First-principles data

Formula & Symmetry & System & Theory & Remark & ΔE$_{sub}$ [eV] \\
\hline
Au$_2$CNa$_4$Se & Amm2, #38 & Te dopant on a Se site (TeSe), 1 in every 4 substituted & PBEsol & - & 0.51 \\
NbWMo$_2$S$_8$ (niobium tungsten molybdenum sulfide) & Pmm2, #25 & vanadium dopant on a Mo site (site 1 of 2), 1 in every 4 substituted & rev-vdW-DF2 & - & 0.11 \\
GePdPtSi & P2$_1$/m, #11 & Sb dopant on a Ge site (SbGe), 1 in every 8 substituted & PBEsol & - & 0.76 \\
B$_2$GeO$_6$Pb & R$\bar{3}$, #148 & Bi dopant on a Pb site (BiPb), 1 in every 4 substituted & LDA & doubtful: it includes the strain energy of another functional's geometry & 2.42 \\
intermetallic Mo$_3$Al$_8$ & C2/m, #12 & In dopant on an Al site (InAl) (site 1 of 4), 1 in every 24 substituted & PBEsol & - & 1.12 \\
Ag$_4$BiSbSr & R3m, #160 & Cd dopant on an Ag site (CdAg) (next to 9 Ag, 1 Bi, 3 Sb and 1 Sr), 1 in every 16 substituted & PET-MAD-S 1.6 (machine-learned potential) & - & 0.04 \\
cupric ferrite & I4$_1$/amd, #141 & Au dopant on a Cu site (AuCu), 1 in every 4 substituted & PBEsol & - & 2.67 \\
nickel & Fm$\bar{3}$m, #225 & Ir substitutional (IrNi), 1 in every 27 substituted & LDA & - & 0.21 \\
Co3PdSi4 & R3 & Ga substituting for Co, 1 in 12 & r2SCAN & doubtful: it includes the strain energy of another functional's geometry & 3.10 \\
AlGa$_3$N$_4$ (aluminum gallium nitride) & P3m1, #156 & C dopant on a N site (CN) (site 4 of 4), 1 in every 16 substituted & PBEsol & - & 3.56 \\
Li2PbGeS4 & I-42m & Al substituting for Ge, 1 in 4 & PET-MAD-S 1.6 (machine-learned potential) & - & -1.40 \\
intermetallic PdPb$_2$ & I4/mcm, #140 & Cu dopant on a Pd site (CuPd), 1 in every 8 substituted & WC & doubtful: it includes the strain energy of another functional's geometry & 0.93 \\
wurtzite InN & P63mc & Ga substituting for In, 1 in 18 & r2SCAN & - & -0.79 \\
corundum-type indium sesquioxide & - & Ce dopant on an In site (CeIn), 1 in every 12 substituted & PBEsol & doubtful & -4.11 \\
Mg6HgSn & P4/mmm & As substituting for Sn, 1 in 4 & PW91 & doubtful: it includes the strain energy of another functional's geometry & -0.41 \\
Mg$_2$ZnO$_3$ (magnesium zinc oxide) & P2/m, #10 & Al dopant on a Zn site (AlZn), 1 in every 8 substituted & AM05 & doubtful: it includes the strain energy of another functional's geometry & -1.36 \\